Calculated properties

With HSE06-D3(BJ)//r2SCAN+rVV10, we obtain for the ligand transfer F* + NbCl5 → Cl* + NbFCl4, which hands Cl to a top Al atom (originally bonded to 6 F) on α-AlF3(01-12) at its sixfold site (1.92 nm² cell) (remark: not checked against measurements) an energy of adsorption before the reaction step (negative if bound) of -1.70 eV, a reaction energy ΔE = E(separated products) − E(separated reactants) of 0.11 eV, an energy change from the separated reactants to the products as adsorbed, desorption not included of -1.51 eV and an energy of the desorbed gaseous product relative to its adsorbed state of 1.62 eV.

With ωB97M-V//r2SCAN+rVV10, we obtain for the reaction O-H* + InMe3 → O-InMe2* + CH4 (first ligand exchange) on amorphous Al$_2$O$_3$ with 7.2×10¹⁴ OH/cm² (1.11 nm² slab cell) (remark: not checked against measurements; one patch of a glass that a learned potential made) an energy of adsorption before reaction, with negative values for bound states of -1.27 eV, a net reaction energy including product desorption, from separated reactants to separated products of -2.32 eV, an E$_{rxn}$ with the gaseous product still adsorbed, relative to the separated reactants of -2.53 eV and an energy needed to release the adsorbed product into the gas phase of 0.21 eV.